Calculated properties

We ran rev-vdW-DF2//r2SCAN+rVV10 on H2 adsorbed on a full inhibitor layer of aniline (bound by aniline → C6H6N* + ½ H2; 1.9 per nm²) on clean ruthenium (0001) surface (1.57 nm² cell) (remark: r2SCAN+rVV10 missed its lab check on layers' densities and losses) and found that its molecular adsorption energy (negative if bound) is -0.40 eV.

When an O atom (bonded to 1 Ga and 3 Zn; 3.12 Å from the defect) at an O vacancy holding one H (charge +1; as H on metal; the missing O was bonded to 1 Ga and 3 Zn; nearest metals Ga at 1.7 Å, Zn at 1.9 Å, Zn at 2.5 Å, Zn at 2.6 Å and Zn at 3.2 Å) in amorphous oxide with a metal composition of In:Ga:Zn = 1:1:4 is calculated with HSE06 on r2SCAN geometries (remark: such values missed their lab check; a learned potential made the glass; includes a lasting rearrangement of the glass), the quadrupole coupling C_Q of ¹⁷O is 3.36 MHz.

We ran r2SCAN+rVV10 on a shorted metal-ferroelectric-metal structure of Pca2_1 Hf0.5Zr0.5O2(001) with O-terminated IrO2(100) as top and bottom electrodes (8 cation planes thick, ordered alloy, rutile IrO2 strained to fit the film, abrupt single-domain model, polarization counted from cubic fluorite) (remark: not checked against measurements; the film became distorted at an interface) and found that its out-of-plane polarization in the film's middle as a share of the bulk's is 58 %.

When a Ba substitutional on Zr in baddeleyite (zirconium oxide) (charge -2, atom: O with 2 Zr at 1.94 to 2.07 Å and 1 Ba at 2.42 Å, 2.4 Å from the defect) is calculated with HSE06 ΔSCF on r2SCAN geometries (remark: such values missed their lab check; HSE06 may give another structure), the core-level O 1s binding-energy shift (relative to the same site in the perfect crystal) is -0.94 eV and the core-level O 1s binding-energy shift (relative to the mean over O's sites in the perfect crystal) is -1.19 eV.

We ran transition-state theory on r2SCAN-D4//ωB97M-V on the gas-phase reaction ScCl3 + H2O → ScCl2(OH) + HCl (remark: not checked against measurements; the saddle lies below the separated products; the reactants first form a complex; a lower saddle may have been missed; the barrier from the reactants' complex may be much higher) and found that its log10 of the rate per molecule in s⁻¹ under 100 Pa of the co-reactant (200 °C) is 4.5, its log10 of the rate per molecule in s⁻¹ under 100 Pa of the co-reactant (300 °C) is 5.0 and its log10 of the rate per molecule in s⁻¹ under 100 Pa of the co-reactant (400 °C) is 5.4.

When amorphous indium gallium oxide (In:Ga = 2:1 in atomic ratio) with interstitial hydrogen (180-atom sample no. 7) is calculated with HSE06 + transition-state theory with r2SCAN prefactors (remark: a learned potential made the glass; the activation energy is too high, to judge by measurements), the log10 of the defect's diffusivity in cm²/s (charge +1, at 100 °C) is -20.1, the log10 of the defect's diffusivity in cm²/s (charge +1, at 200 °C) is -16.0, the log10 of the defect's diffusivity in cm²/s (charge +1, at 300 °C) is -13.4 and the log10 of the defect's diffusivity in cm²/s (charge +1, at 400 °C) is -11.6.

We ran RPBE//rev-vdW-DF2 on SiFI3 on the Mo/Si-terminated (110) surface of tetragonal MoSi2 (remark: the same calculation in rev-vdW-DF2 missed its lab check) and found that its adsorption energy (negative if bound) is -1.46 eV and its formation energy (against HF(g), SiH4(g), HI(g) and H2(g)) is -4.27 eV.

We ran r2SCAN+rVV10 on the etch step CH2F2(g) → CH2F (on 1 O) + F (on 2 Zn) (CH2F2 breaking its C-F bond) on bare a-InGaZnO4 (1.16 nm² cell) (remark: one patch of a glass that a learned potential made) and found that its zero-point correction to the activation barrier (from the adsorbed state) is -0.04 eV, its zero-point correction to the transition-state energy (relative to the separated reactants) is 0.00 eV, its zero-point correction to the adsorption energy before reaction is 0.04 eV and its zero-point correction to the reaction energy (from the separated reactants to the product) is 0.03 eV.

We ran harmonic transition-state theory on optB88-vdW//rev-vdW-DF2 on the reaction (Cp)* → cyclo[CCHCHCHCH]* + H* on Si-terminated IrSi(011) (axes b < a < c) (remark: the same calculation in rev-vdW-DF2 missed its lab check on barriers) and found that its log10 of the forward rate constant in s⁻¹ (200 °C) is 3.9, its log10 of the forward rate constant in s⁻¹ (300 °C) is 5.6, its log10 of the forward rate constant in s⁻¹ (400 °C) is 6.8 and its log10 of the backward rate constant in s⁻¹ (300 °C, per site at unit coverages) is 8.0.

We ran DLPNO-CCSD(T)/CBS//B3LYP-D4 plus ωB97M-V/SMD solvation on aqueous Si–Si hydrolysis of the silicon model cluster Si(SiH3)2(OH)–SiH3 (3 further explicit waters, in pure water, associative path) (remark: this method missed its lab check) and found that its Gibbs energy barrier at 25 °C (largest rise from the reactants or any minimum reached first) is 119.2 kJ/mol and its log10 of the Eyring rate per bond in s⁻¹ (25 °C, in pure water) is -8.1.

When CH3NH_ads → CH2NH_ads + H_ads on silicon-terminated CoSi2(111) is calculated with optB88-vdW//rev-vdW-DF2 (remark: not checked against measurements), the reaction energy (each species adsorbed separately) is 0.48 eV.

We ran hybrid DFT (HSE06) on interstitial Mo in zinc-blende GaP [F-43m] (remark: a lower state may be missing; this method missed its lab check on levels) and found that its emission width at 300 K (electron capture at charge +1) is 0.23 eV.

We ran RPBE//rev-vdW-DF2 on loss of a C atom from CCN* to the Al/Co-terminated CoAl(110) surface, leaving CN* + C* (remark: not checked against measurements) and found that its reaction energy (each species adsorbed separately) is -0.18 eV.

We ran B2GP-PLYP-D3(BJ)//ωB97X-D3(BJ) on the gas-phase dissociative ionization e⁻ + AlMe2(CF3) → AlMe2⁺ + CF3 + 2 e⁻ (remark: not checked against measurements) and found that its thermochemical threshold energy at 0 K is 9.59 eV.

We ran r2SCAN+rVV10 on the etch step (*Ge)2(*GeH)Si(OH) + HF(g) + HF(g) → (*Ge)2(*GeH)SiF + HF(g) + H2O(g) (HF replacing OH, with a second HF as the proton's relay) on slab of Si0.5Ge0.5(100) with OH and H bonded to the Si and Ge atoms of each dimer, respectively, on alternating sides of the row (at the Si that starts bonded to O at 1.66, Ge at 2.39, Ge at 2.39 and Ge at 2.46 Å, whose 1.66 Å bond breaks, 1.22 nm² cell) (remark: one random arrangement of the alloy) and found that its zero-point correction to the activation barrier (from the adsorbed state) is -0.03 eV, its zero-point correction to the transition-state energy (relative to the separated reactants) is 0.13 eV, its zero-point correction to the co-adsorption energy of both molecules before reaction is 0.17 eV and its zero-point correction to the reaction energy (from the separated reactants to the separated products) is 0.03 eV.

When tungsten [Im-3m, No. 229] (in shear on (110) along [001], other stresses relaxed) is calculated with DFT-PBEsol, the true shear stress (at 1.4% shear strain) is 2.06 GPa, the true shear stress (at 3.5% shear strain) is 5.15 GPa, the true shear stress (at 7% shear strain) is 10.2 GPa, the true shear stress (at 10.5% shear strain) is 14.9 GPa, the true shear stress (at 14% shear strain) is 18.9 GPa and the true shear stress (at 17.5% shear strain) is 22.1 GPa.

We ran RPBE//rev-vdW-DF2 on adsorbed HCHO on the Si termination of C49-TiSi2(021) (indexed with a < c < b) (remark: the same calculation in rev-vdW-DF2 missed its lab check; the surface itself rearranges) and found that its adsorption energy (negative if bound) is -1.13 eV and its formation energy (against CH4(g), H2O(g) and H2(g)) is 1.24 eV.

We ran DFT (r2SCAN) on interstitial Fe in α-Al2O3 [R-3c] (remark: a lower state may be missing) and found that its local moment on the Fe atom (charge +4, in its PAW sphere) is 1.75 μB, its local moment on the Fe atom (charge +3, in its PAW sphere) is 0.95 μB, its local moment on the Fe atom (charge +1, in its PAW sphere) is 2.75 μB, its local moment on the Fe atom (charge 0, in its PAW sphere) is 1.93 μB and its local moment on the Fe atom (charge -2, in its PAW sphere) is 1.92 μB.

When free-standing defect-free h-BN monolayer with one Pd adatom, at 4% biaxial tensile strain (where it lands) is calculated with r2SCAN+rVV10 (remark: this method missed its lab check), the distance from the sheet's mid-plane is 2.03 Å.

When bilayer α-In2Se3 with AbBcA BaCcB stacking (tetrahedral sides facing away from each other) (sites lettered from the bottom, anions in capitals, doped by two symmetric gates, carriers at 300 K, atoms held fixed) is calculated with r2SCAN+rVV10 (remark: not checked against measurements), the share of the carriers on layer 1 from the bottom with 0.3×10¹³ electrons per cm² is 0.49, the share of the carriers on layer 2 from the bottom with 0.3×10¹³ electrons per cm² is 0.51, the share of the carriers on layer 1 from the bottom with 1×10¹³ electrons per cm² is 0.49, the share of the carriers on layer 2 from the bottom with 1×10¹³ electrons per cm² is 0.51, the share of the carriers on layer 1 from the bottom with 3×10¹³ electrons per cm² is 0.49 and the share of the carriers on layer 2 from the bottom with 3×10¹³ electrons per cm² is 0.51.

When La–Ti co-doped polar o-phase HfO2 (Pca2_1) with La on 12.5% and Ti on 6.25% of cation sites, compensated by vacancies on 3.12% of O sites (stress-free, one quasi-random Hf26La4Ti2O62 cell, single domain, axis 1 the long one and 3 along the polarization as counted from fluorite) is calculated with DFT-PBEsol (remark: not checked against measurements; the polar phase is strongly distorted; functionals disagree widely), the piezoelectric constant d33,f of a clamped film (along c) is -4.85 pm/V.

We ran DFT (r2SCAN) on a Ga atom (bonded to 4 O; 3.10 Å from the defect) at interstitial H (charge +1; as a hydroxyl; nearest metals Ga at 2.4 Å, In at 2.6 Å, In at 2.6 Å, Zn at 2.7 Å and Zn at 2.9 Å) in amorphous oxide with a metal composition of In:Ga:Zn = 1:3:6 (remark: not checked against measurements; a learned potential made the glass; without the cell's charged background, about 0.2 eV higher per unit of positive charge; with the core hole its sign may differ) and found that its initial-state Ga 1s binding-energy shift (relative to its element's mean in the defect-free film) is 0.50 eV and its initial-state Ga 1s binding-energy shift (relative to the same atom without the defect) is 0.21 eV.

We ran r2SCAN+rVV10//rev-vdW-DF2 on AlH(CH3)F_ads → AlH(CH3)_ads + F_ads on aluminum-terminated Al3Ta(110) (remark: this method puts whole depositions too far uphill) and found that its reaction energy (each species adsorbed separately) is 0.75 eV.

When a B substitutional on Si in 4H-silicon carbide [P63mc, No. 186] (4H polytype, charge 0, spin 1/2, on the hexagonal site of Si, about Cs symmetry, nucleus: C with 1 B at 1.65 Å and 3 Si at 1.91 to 1.92 Å, 3.12 Å from the atom with the most spin, mean of 2 alike) is calculated with PBEsol on HSE06 geometries, the isotropic ¹³C hyperfine coupling a is 5.49 MHz, the axial ¹³C hyperfine coupling b (A∥ = a + 2b) is 4.57 MHz and the net spin on the atom (in its Voronoi cell) is 0.041 electrons.